r2SCAN meta-GGA predicts that LiZn$_{2}$AlO$_{4}$ (I$\bar{4}$2m) has a hole mass (harmonic mean over directions) of 1.072 m_e.

SCAN predicts that HgZnSSe (P6$_{3}$mc) has a hole mass (harmonic mean over directions) of 0.168 m_e.

r²SCAN-L predicts that LaO2 (Fm-3m) has a density of states within about 0.2 eV of the Fermi level of 1.995 states/eV per atom and a mean Fermi velocity of 1.522 10⁵ m/s.

r²SCAN+SOC gives Ta$_{2}$W$_{3}$Mo$_{2}$ (R$\bar{3}$m) (+1% biaxial strain in the (0001) plane) a density of states within about 0.2 eV of the Fermi level of 0.383 states/eV per atom.

DFT (PBEsol) predicts that NpPt2Ge2 (I4/mmm) (remark: not the ground state; without LO-TO splitting) has a highest zone-center phonon frequency of 278 cm⁻¹.

r2SCAN meta-GGA gives In$_{5}$AlSb$_{6}$ (Pm) a hole mass (harmonic mean over directions) of 0.055 m_e.

DFT (PBEsol) predicts that La$_{2}$CuN$_{3}$ (Immm) (+2.4% biaxial strain in the (100) plane, other dimensions held) has a density of states within about 0.2 eV of the Fermi level of 0.693 states/eV per atom, a largest spin moment on one atom of 0.098 μB, an energy relative to the unstrained cell of 18.52 meV/atom and a mean in-plane stress, positive in tension of 7.926 GPa.

HSE06 hybrid DFT predicts that Zr$_{2}$BAs (Cmcm) has a bulk modulus of 133 GPa.

HSE06+D3 gives C$_{4}$H$_{8}$N$_{2}$O$_{2}$Se (P$\bar{1}$) (+0.5% biaxial strain in the (010) plane) a volume of 9.9 Å³ per atom.

r²SCAN+D3(BJ) gives C$_{3}$IN (P2$_{1}$/m) a mean electron effective mass of 0.80 electron masses.

PET-MAD-S 1.6+D3(BJ) (machine-learned potential) predicts that Sr4TeSe3 (I4/mmm) has a shear modulus (Hill average) of 28.65 GPa, a Young's modulus (Hill average) of 70.40 GPa, a highest zone-centre vibration of the computed cell of 171.8 cm⁻¹, an energy relative to the P4/mmm order of 1.086 meV/atom, a Poisson's ratio (Hill average) of 0.228 and a longitudinal speed of sound in a polycrystal of 4.181 km/s.

r2SCAN meta-GGA predicts that MgYPd$_{5}$AsP (P4mm) has a formation energy of -0.84 eV per atom.